Gd5Tc2O12 [C2/m, no. 12]
functional: DFT (r2SCAN)
heat of formation: -3.09 eV atom⁻¹